| formula | system | functional | remark | molar reaction entropy ΔrS at T = 298 K and p = 1 bar [J/(mol K)] | zero-point energy difference (products minus reactants) [kJ/mol] |
|---|---|---|---|---|---|
| the gas-phase reaction Si(CH3)3(N(CH3)2) + SiH(OSiH3)3 → SiH(CH3)3 + Si(OSiH3)3(N(CH3)2) | second reactant: a molecular model of a hydride; surface modeled: silica | ωB97X-D3(BJ) | - | 0.2 | -0.7 |
| vapor-phase conversion of Co(CH2CHCH2)(CO)2 into CoH2(CH2CHCH2)(CO)2 via H2 oxidative addition | - | ωB97X-D3(BJ) | a species has a lower, rearranged form | -118.6 | 17.6 |
| ligand exchange between RhCl(CO)2 and SiH3N(CH3)2 to give Rh(N(CH3)2)(CO)2 and SiH3Cl in the gas phase | - | ωB97X-D3(BJ) | - | -20.7 | -1.3 |
| gas-phase ligand-exchange reaction Ga(CH3)3 + AlCl3 → Ga(CH3)2Cl + Al(CH3)Cl2 | - | ωB97X-D3(BJ) | - | 17.2 | 1.2 |
| gas-phase reaction Al(CH3)3 + cyclo[OSiH2OSiH2OSiH2OSiH2] → Al(OSiH2OSiH2OSiH2OSiH2CH3)(CH3)2 | second reactant: a molecular model of a siloxane ring of four Si; surface modeled: silica | ωB97X-D3(BJ) | the new group bends back onto the metal, which a surface may not allow | -180.1 | 9.6 |
| gas-phase proton-transfer reaction WO2Cl2 + N2H4 → WO2(NH2NH)Cl + HCl | - | ωB97X-D3(BJ) | - | -16.7 | -11.3 |
| gas-phase protolysis Ir(acac)(CO)2 + CH3OH → Ir(CH3O)(CO)2 + Hacac | Hacac: acetylacetone (enol), acac: acetylacetonate | ωB97X-D3(BJ) | - | 39.6 | -1.3 |
| the gas-phase silylation SiF4 + SiH4 → SiH3SiF3 + HF | - | ωB97X-D3(BJ) | - | 24.0 | -0.3 |
| homogeneous gas-phase ligand-transfer reaction MoOCl3 + SiH3N(CH3)2 → MoO(N(CH3)2)Cl2 + SiH3Cl | - | ωB97X-D3(BJ) | - | -24.0 | 0.8 |
| formation of WCl4 and CO2 from WOCl4 and CO by gas-phase O-atom transfer | - | ωB97X-D3(BJ) | - | 12.1 | 6.2 |
| the gas-phase silylation SiF4 + Si2H6 → SiH3SiF3 + SiH3F | - | ωB97X-D3(BJ) | - | 20.2 | 0.7 |
| silylation channel of the gas-phase Zn(C2H5)2 + Si2H6 reaction leading to Zn(C2H5)(SiH3) + SiH3CH2CH3 | - | ωB97X-D3(BJ) | - | 13.4 | 2.5 |
| gas-phase ligand-exchange reaction WCl6 + AlH(CH3)2 → WHCl5 + Al(CH3)2Cl | - | ωB97X-D3(BJ) | - | 32.8 | 7.9 |
| gas-phase ligand-exchange reaction NbBr5 + BH3 → NbHBr4 + BH2Br | - | ωB97X-D3(BJ) | - | 27.5 | 3.9 |
| gas-phase reaction HCl + Si(OCH3)(OSiH3)3 → Si(OH)(OSiH3)3 + CH3Cl | second reactant: a molecular model of a methoxy group; surface modeled: silica | ωB97X-D3(BJ) | - | 13.8 | 6.2 |
| the gas-phase protolysis MoO2Cl2 + HN(CH3)2 → MoO2(N(CH3)2)Cl + HCl | - | ωB97X-D3(BJ) | - | -18.9 | -12.5 |